DFT results

Crystal & Space group & Case & Theory & Remark & Result \\
\hline
orthorhombic BeP₂O₆ & No. 20 & (1 1 0) surface, O termination above O, P, O and BePO & DFT (r2SCAN) & - & occupied surface-state energy referenced to the valence band top 1.55 eV; mean of the two principal surface stresses (tension positive) 0.0 N/m \\
monoclinic BaSe₂O₅ & No. 14 & (0 1 0) surface, O termination above Ba & DFT (r2SCAN) & - & occupied surface-state energy referenced to the valence band top 0.19 eV; mean of the two principal surface stresses (tension positive) 0.1 N/m \\
orthorhombic KY₂CuS₄ & No. 63 & (0 0 1) surface, half a plane of KCuS termination above S & DFT (r2SCAN) & - & occupied surface-state energy referenced to the valence band top 0.48 eV; mean of the two principal surface stresses (tension positive) 0.1 N/m \\
MgO2 & Pa-3 & (100) surface, ending in O over Mg & DFT (r2SCAN) & - & occupied surface-state energy referenced to the valence band top 0.24 eV; mean of the two principal surface stresses (tension positive) 1.6 N/m \\
orthorhombic BaSO₄ & No. 62 & (0 0 1) surface, O termination above O and Ba & DFT (r2SCAN) & - & occupied surface-state energy referenced to the valence band top 0.26 eV; unoccupied surface-state position below the conduction band edge 0.48 eV; mean of the two principal surface stresses (tension positive) 0.7 N/m \\
CaB₂O₄-I & - & (1 0 1) surface, half a plane of O termination above BO, O, BO, 2 Ca, BO, O, BO and 2 O & DFT (r2SCAN) & - & occupied surface-state energy referenced to the valence band top 1.12 eV; unoccupied surface-state position below the conduction band edge 0.42 eV; mean of the two principal surface stresses (tension positive) 0.0 N/m \\
monoclinic LuWO₄ & No. 13 & (0 1 0) surface, 2 O termination above Lu & r2SCAN+U & - & occupied surface-state energy referenced to the valence band top 0.54 eV; mean of the two principal surface stresses (tension positive) 1.4 N/m \\
monoclinic Pr(HF)(BF₄)₂F & No. 11 & (0 0 1) surface, 2 F (out of HF₃) termination above B, F, F, HF (out of HF₃) and F & DFT (r2SCAN) & 4f levels left out & occupied surface-state energy referenced to the valence band top 1.84 eV; unoccupied surface-state position below the conduction band edge 0.13 eV; mean of the two principal surface stresses (tension positive) -0.3 N/m \\
rhombohedral CaGa₂As₂O₇ & No. 155 & (0001) surface, half a plane of Ca termination above 3 O & DFT (r2SCAN) & - & occupied surface-state energy referenced to the valence band top 0.12 eV; unoccupied surface-state position below the conduction band edge 0.32 eV; mean of the two principal surface stresses (tension positive) -2.4 N/m \\
orthorhombic K₂TeOF₄ & No. 63 & (0 0 1) surface, 2 F termination above K₂TeO & DFT (r2SCAN) & - & occupied surface-state energy referenced to the valence band top 0.38 eV; mean of the two principal surface stresses (tension positive) -0.1 N/m \\
orthorhombic Ba(OH)Br & No. 62 & (1 0 1) surface, Br termination above H & DFT (r2SCAN) & - & occupied surface-state energy referenced to the valence band top 0.29 eV; mean of the two principal surface stresses (tension positive) 0.3 N/m \\